Within PBEsol, the point defect Vac(Zn)^{0} (site 2 of 3) in tetragonal Al3Zn4CuLa2 (#115) (supercell size: 30 atoms, reference: pure elements) is found to have a formation energy of 1.2 eV.

The point defect Vac(Ca)^{0} (5-fold site) in rhombohedral Sn2ZnCa4 (#166) (supercell size: 28 atoms, reference: pure elements) was studied in PET-OMAD-S (machine-learned potential), where its formation energy equals 1.8 eV.

The point defect Vac(Br)^{0} in trigonal TlGeSbBr6 (#149) (supercell size: 27 atoms, reference: pure elements) was studied in HSE06 (remark: doubtful: it includes the strain energy of another functional's geometry), where its formation energy equals 1.8 eV.

A neutral Si interstitial in Sr2Zn3Ga4Si (P-4m2) (30-atom cell, from the pure elements) was studied in optPBE-vdW (remark: doubtful: it includes the strain energy of another functional's geometry), where its formation energy equals 2.7 eV.

The point defect Sb(Sn)^{0} in tetragonal SnAu2BaSb (#119) (supercell size: 25 atoms, reference: pure elements) was studied in PET-OMat-S (machine-learned potential), where its formation energy equals 0.1 eV.

The point defect Ni(Cr)^{0} in cubic GaNiCr4S8 (#216) (supercell size: 28 atoms, reference: pure elements) was studied in PBEsol, where its formation energy equals 1.0 eV.

The point defect Vac(Ti)^{0} in orthorhombic Al9TaTi2 (#69) (supercell size: 36 atoms, reference: pure elements) was studied in PET-MAD-S 1.6 (machine-learned potential), where its formation energy equals 2.7 eV.

The point defect Vac(O)^{0} (5-fold site) in rhombohedral Cr2Sr3O8 (#166) (supercell size: 26 atoms, reference: pure elements) was studied in r2SCAN, where its formation energy equals 3.5 eV.

The point defect Cd(i)^{0} in trigonal HgCd7S6Te2 (#156) (supercell size: 48 atoms, reference: pure elements) was studied in TM (remark: doubtful: it includes the strain energy of another functional's geometry), where its formation energy equals 1.4 eV.

The point defect Vac(Ca)^{0} in trigonal Zn2CaSrSi2 (#164) (supercell size: 24 atoms, reference: pure elements) was studied in r2SCAN, where its formation energy equals 3.6 eV.

The point defect In(Zn)^{0} in hexagonal InZn3Ag3 (#176) (supercell size: 28 atoms, reference: pure elements) was studied in PBEsol, where its formation energy equals 0.3 eV.

The point defect Vac(Ba)^{0} in orthorhombic Ga4Pt5Ba2 (#69) (supercell size: 33 atoms, reference: pure elements) was studied in r2SCAN+SOC (remark: doubtful: it includes the strain energy of another functional's geometry), where its formation energy equals 2.9 eV.

Within r2SCAN, the point defect Hf(Co)^{0} in tetragonal In5CoHf (#123) (supercell size: 28 atoms, reference: pure elements) is found to have a formation energy of 1.4 eV.

The point defect Pt(Pd)^{0} in orthorhombic AlPdPt (#62) (supercell size: 24 atoms, reference: pure elements) was studied in HSE06 (remark: doubtful: it includes the strain energy of another functional's geometry), where its formation energy equals 0.0 eV.

Within r2SCAN, the point defect Vac(Au)^{0} (next to 2 Si) in orthorhombic Au3Ba2Si (#25) (supercell size: 24 atoms, reference: pure elements) is found to have a formation energy of 1.6 eV.

Within TM, the point defect Vac(Al)^{0} (6-fold site) in monoclinic Al5Cu2AgCo2 (#8) (supercell size: 30 atoms, reference: pure elements) (remark: doubtful: it includes the strain energy of another functional's geometry) is found to have a formation energy of 2.8 eV.

The point defect Vac(Sc)^{0} (site 4 of 4) in orthorhombic ordered Sc0.875Al0.125N (#47) (supercell size: 32 atoms, reference: pure elements) was studied in HSE06 (remark: doubtful: it includes the strain energy of another functional's geometry), where its formation energy equals 11.1 eV.

Within HSE06, the point defect Vac(W)^{0} (next to 4 Nb, 2 Ta and 2 W) in tetragonal W5Nb2Ta (#139) (supercell size: 32 atoms, reference: pure elements) (remark: doubtful: it includes the strain energy of another functional's geometry) is found to have a formation energy of 3.9 eV.

Within HSE06, the point defect Ca(Sr)^{0} in orthorhombic Ga2CaSr2Ge2 (#71) (supercell size: 35 atoms, reference: pure elements) (remark: doubtful: it includes the strain energy of another functional's geometry) is found to have a formation energy of 0.0 eV.

A neutral Hf-on-Ni antisite in HfNi4Si2 (P42/mnm) (28-atom cell, from the pure elements) was studied in mBEEF (remark: doubtful: it includes the strain energy of another functional's geometry), where its formation energy equals 0.7 eV.

The point defect Vac(Al)^{0} (site 3 of 3) in tetragonal Al6Ga2Sr (#123) (supercell size: 36 atoms, reference: pure elements) was studied in r2SCAN (remark: doubtful), where its formation energy equals 0.8 eV.

A neutral Te-on-Sc antisite (site 2 of 2) in Sc6As5Te (C2/m) (36-atom cell, from the pure elements) was studied in WC (remark: doubtful: it includes the strain energy of another functional's geometry), where its formation energy equals 5.1 eV.

Within r2SCAN+rVV10, the point defect Vac(Cs)^{0} in cubic FeCsF3 (supercell size: 35 atoms, reference: pure elements) (remark: doubtful: it includes the strain energy of another functional's geometry) is found to have a formation energy of 2.8 eV.

Within PBEsol, the point defect Vac(S)^{0} in trigonal Pb6S2Se3Te (#164) (supercell size: 36 atoms, reference: pure elements) is found to have a formation energy of 2.0 eV.

Within HSE06, the point defect Vac(Sb)^{0} in hexagonal MnZr3Sc3Sb2 (#189) (supercell size: 27 atoms, reference: pure elements) (remark: doubtful: it includes the strain energy of another functional's geometry) is found to have a formation energy of 3.9 eV.

Within HSE06, the point defect Vac(Zn)^{0} (6-fold site) in orthorhombic Zn2NiO4 (#74) (supercell size: 28 atoms, reference: pure elements) (remark: doubtful: it includes the strain energy of another functional's geometry) is found to have a formation energy of 7.0 eV.

The point defect Vac(W)^{0} in tetragonal tungstic oxide (#113) (tungsten-rich, 32 atoms/cell) was studied in PBEsol, where its formation energy equals 12.7 eV.

The point defect Ga(B)^{0} in tetragonal Ga4BAs5 (#82) (supercell size: 40 atoms, reference: pure elements) was studied in AM05 (remark: doubtful: it includes the strain energy of another functional's geometry), where its formation energy equals -0.5 eV.

The point defect Vac(Ta)^{0} (site 3 of 3) in orthorhombic WNbTa6C8 (#71) (supercell size: 32 atoms, reference: pure elements) was studied in revTPSS (remark: doubtful: it includes the strain energy of another functional's geometry), where its formation energy equals 4.4 eV.

The point defect H(i)^{0} in O3-sodium titanium disulfide (#166) (supercell size: 28 atoms, reference: pure elements) was studied in HSE06 (remark: doubtful: it includes the strain energy of another functional's geometry), where its formation energy equals 0.7 eV.

The point defect Mn(V)^{0} in tetragonal Mn3Cr2V (#123) (supercell size: 24 atoms, reference: pure elements) was studied in SCAN (remark: doubtful: it includes the strain energy of another functional's geometry), where its formation energy equals -2.3 eV.

The point defect Vac(O)^{0} (2-fold site) in monoclinic Hf2BiNaO6 (#12) (supercell size: 30 atoms, reference: pure elements) was studied in HSE06 (remark: doubtful: it includes the strain energy of another functional's geometry), where its formation energy equals 4.6 eV.